crystal  case  functional  remark  result
AlGaN₂(0001̄)/TiRu interface  -  r2SCAN meta-GGA  -  interface energy per unit area 1.58 J/m2
tetragonal TiAl(101) with an orthorhombic Si₂CN₄(100) overlayer  -  r²SCAN+rVV10  this method missed its lab check  out-of-plane electronic dielectric constant of the film 2.89
6H-SiC(0001)/MgGa₂ interface  -  r2SCAN meta-GGA  -  interface energy per unit area 1.38 J/m2
cubic ScAuSn(110) with an orthorhombic YF₃(111) overlayer  -  r²SCAN+rVV10  -  work of separation 1.20 J/m2; minimum interfacial distance 2.07 Å; dipole-induced potential shift at the interface -0.94 eV
P-6m2 MoC(11-20) on Fm-3m Ni(111)  -  r²SCAN+rVV10  -  work of separation 4.31 J/m2; minimum interfacial distance 1.89 Å; work function difference (MoC minus Ni) -0.69 eV
Zr3Ga2 on diamond(001)  -  r²SCAN with HSE06 band edges  this method failed its lab check  Schottky barrier height for electrons 3.85 eV; Schottky barrier height for holes 1.44 eV
Pm-3m TiTc(100) on Fd-3m Y2Ti2O7(100)  -  r²SCAN+rVV10 with HSE06 band edges  this method failed a lab check: a barrier's change between two metals on one substrate  Schottky barrier height for electrons 0.81 eV; Schottky barrier height for holes 3.69 eV
Zr5Si3 on Si(110), with segregated Y  -  r²SCAN with HSE06 band edges  this method failed its lab check  Schottky barrier height for electrons 0.12 eV; Schottky barrier height for holes 1.00 eV
I4/m Ba2CaWO6(001) on I4/mmm Ba2ZnN2(001)  -  r²SCAN+rVV10 with HSE06 band edges  -  valence band offset (Ba₂CaWO₆ relative to Ba₂ZnN₂) -1.85 eV; conduction band offset (Ba₂CaWO₆ relative to Ba₂ZnN₂) 1.21 eV
NiAl(110)/BeO(101̄0) (wurtzite type)  -  r²SCAN+rVV10  -  interfacial distance 2.15 Å
wurtzite-derived Mg₂PN₃(100) with a cubic Fe(110) overlayer  -  r²SCAN+rVV10  this method failed a lab check: work of separation  work of separation 1.60 J/m2
F-43m InAs(110) on I-42d CuInTe2(110)  -  r²SCAN+rVV10 with HSE06 band edges  -  valence band offset (InAs relative to CuInTe₂) -0.20 eV
crystalline Ir₃Au/amorphous Al₂O₃ interface  -  r²SCAN with HSE06 band edges  a learned potential made the glass; doubtful  Schottky barrier height for holes 3.215 eV
orthorhombic In₄Se₃(010) with a fcc Ni(111) overlayer  -  r²SCAN+rVV10  this method failed a lab check: work of separation  work of separation 0.95 J/m2
S substituting for Ge or Si at the Si/Si₀.₇₅Ge₀.₂₅(001) interface  0.83×10¹⁴ per cm²  r2SCAN meta-GGA  the alloy is an ordered stand-in  E(solute at interface) − E(solute in bulk Si₀.₇₅Ge₀.₂₅) 0.02 eV; segregation energy relative to bulk silicon -0.06 eV
GaP(001)/Ti₃Pd₅ interface  -  r²SCAN with HSE06 band edges  this method failed its lab check  Schottky barrier height for electrons 1.06 eV; Schottky barrier height for holes 1.17 eV
cubic CdS(100) with a Cu3Au-type VIr₃(100) overlayer  -  r²SCAN+rVV10  this method failed a lab check: work of separation  work of separation 3.05 J/m2
TaN(110) contact to single-layer Sb₂Te₃  -  r²SCAN+rVV10  the sheet didn't stay whole  unrelaxed separation energy per unit area 2.500 J/m2; interlayer distance 2.496 Å; WF of the contact 4.360 eV; change in vacuum level upon adsorption of the 2D material 0.174 eV
InAlP₂(110)/ErGa₃ interface  -  r2SCAN meta-GGA  -  interface energy per unit area 0.09 J/m2
rhombohedral GeSb₂Te₄(0001) on a monoclinic V₂O₅(001) substrate  -  r²SCAN+rVV10 with HSE06 band edges  -  valence band offset (GeSb₂Te₄ relative to V₂O₅) 2.48 eV
hexagonal WS₂(0001) with a δ-TaNi₃(001) overlayer  -  r²SCAN+rVV10  this method failed a lab check: work of separation  work of separation 1.17 J/m2
LaPt5 on c-BN(001)  -  r²SCAN with HSE06 band edges  this method failed its lab check  Schottky barrier height for electrons 3.80 eV; Schottky barrier height for holes 1.98 eV
Al₀.₈₁₂₅In₀.₁₈₇₅As/In₀.₃₁₂₅Ga₀.₆₈₇₅As₀.₅₆₂₅P₀.₄₃₇₅ heterojunction on GaAs(001)  -  HSE06+SOC  -  conduction band offset (In0.3125Ga0.6875As0.5625P0.4375 relative to Al0.8125In0.1875As) -0.186 eV; valence band offset (Al0.8125In0.1875As relative to In0.3125Ga0.6875As0.5625P0.4375) -0.277 eV; theoretical bandgap of Al0.8125In0.1875As 1.848 eV; theoretical bandgap of In₀.₃₁₂₅Ga₀.₆₈₇₅As₀.₅₆₂₅P₀.₄₃₇₅ 1.385 eV
R-3 ZnGeO3(0001) on P-421m BaSe3(100)  -  r²SCAN+rVV10 with HSE06 band edges  -  valence band offset (ZnGeO₃ relative to BaSe₃) -0.97 eV; conduction band offset (ZnGeO₃ relative to BaSe₃) 1.64 eV